DFT results

Pt4Ge (I4/mmm, tetragonal) was studied in r2SCAN, where its magnetization M equals 0.09 μB/atom. Within r2SCAN, ZnBeWMoN4 (R3m) is found to have a magnetization M of 0.00 μB/atom. Pt2MoO7 (C2, monoclinic) was studied in r2SCAN, where its magnetization M equals 0.00 μB/atom. LuIrO4 (Cmmm, orthorhombic) was studied in r2SCAN, where its magnetization M equals 0.00 μB/atom. LuAl3O6 (P212121, orthorhombic) was studied in r2SCAN, where its magnetization M equals 0.00 μB/atom. Within r2SCAN, Al2Ge3N4 (Cmc21, orthorhombic) is found to have a magnetization M of 0.00 μB/atom. Ni2WO6 (P-3, trigonal) was studied in r²SCAN+U, where its magnetization M equals 0.00 μB/atom. Rb4SiCl3 (I-43m, cubic) was studied in r2SCAN, where its magnetization M equals 0.00 μB/atom. Within r²SCAN+U, LiNi2O(PO4) (Cc, monoclinic) is found to have a magnetization M of 0.00 μB/atom. Within r²SCAN+rVV10, FeP3N6 (Fdd2, orthorhombic) is found to have a magnetization M of 0.00 μB/atom. Within r²SCAN+rVV10, BiB2Se6 (P1, triclinic) is found to have a magnetization M of 0.00 μB/atom. Ac2FeAlO6 (R-3) was studied in r²SCAN+U, where its magnetization M equals 0.00 μB/atom. CsRb3CaCr3Br6Cl6 (P4mm) was studied in r²SCAN+rVV10 (remark: the magnetic order is undecided), where its magnetization M equals 0.60 μB/atom. NbSn2 (I4/mcm) was studied in r²SCAN+rVV10, where its magnetization M equals 0.00 μB/atom. SrMnZr2O6 (R3, rhombohedral) was studied in r²SCAN+U, where its magnetization M equals 0.00 μB/atom. Within r2SCAN, K8Ag2MoS8 (Cc, monoclinic) is found to have a magnetization M of 0.00 μB/atom. Within r2SCAN, Ra3SrSi2O8 (C2/c, monoclinic) is found to have a magnetization M of 0.00 μB/atom. MnFeCo2 (P4/mmm) was studied in r2SCAN, where its magnetization M equals 2.27 μB/atom. RbTlGe2Te3 (P213) was studied in r²SCANh, where its magnetization M equals 0.00 μB/atom. Within r²SCAN+rVV10, Al2RhSe5 (R-3m, rhombohedral) is found to have a magnetization M of 0.00 μB/atom. Within r2SCAN, Li5CaF7 (Cmcm, orthorhombic) is found to have a magnetization M of 0.00 μB/atom. Tl2HgGeTe4 (I-42m) was studied in r²SCAN+rVV10, where its magnetization M equals 0.00 μB/atom. BaMg2Sn (P4/nmm, tetragonal) was studied in r2SCAN, where its magnetization M equals 0.00 μB/atom. Co3WN5 (P31m) was studied in r2SCAN, where its magnetization M equals 0.00 μB/atom. Y2O3 (I-42d, tetragonal) was studied in r2SCAN, where its magnetization M equals 0.00 μB/atom. Ag2IrWO6 (P-1, triclinic) was studied in r2SCAN (remark: the magnetic order is undecided), where its magnetization M equals 0.02 μB/atom. SnMoO5 (I-4m2, tetragonal) was studied in r²SCAN+rVV10, where its magnetization M equals 0.00 μB/atom. Within r2SCAN, NaCuMn3Se4 (P-43m, cubic) is found to have a magnetization M of 0.00 μB/atom. Within r2SCAN, Mn3GeB (Pm-3m, cubic) is found to have a magnetization M of 2.12 μB/atom. Mn2Sc2Se5 (P-1) was studied in r²SCAN+rVV10, where its magnetization M equals 0.00 μB/atom. Within r²SCANh, Rb2Ba3Fe4WO13 (P63mc, hexagonal) (remark: the magnetic order is undecided) is found to have a magnetization M of 0.00 μB/atom. Within r2SCAN, BiReO4 (Cmcm, orthorhombic) is found to have a magnetization M of 0.00 μB/atom.